First-principles data

When the (100) surface plane of orthorhombic Ca5YGe3 (space group Pnma) is calculated with DFT (r2SCAN), the surface energy γ is 0.8 J/m^2.

We ran DFT (r2SCAN) on the (110) surface plane of tetragonal Ti2RuBe (space group P4/mmm) and found that its surface energy γ is 2.5 J/m^2.

When the (110) surface plane of monoclinic RuNbO4 (space group P21/c) is calculated with DFT (r2SCAN), the surface energy γ is 1.3 J/m^2.

We ran DFT (r2SCAN) on the (20-21) surface of Re3B4 (space group P63/mmc) and found that its surface energy γ is 3.5 J/m^2.

When the (11-26) surface plane of rhombohedral LaMg2Ni9 (space group R-3m) is calculated with DFT (r2SCAN), the surface energy γ is 1.7 J/m^2.

We ran r2SCAN+rVV10 on the (201) surface of Y2ZnSe4 (space group Pnma) and found that its surface energy γ is 0.7 J/m^2.

When the (0001) surface plane of trigonal Bi4InTe7 (space group P-3m1) is calculated with r2SCAN+rVV10, the surface energy γ is 0.2 J/m^2.

We ran DFT-PBEsol on the (30-31) surface of δ-MoN (space group P63mc) and found that its surface energy γ is 2.5 J/m^2.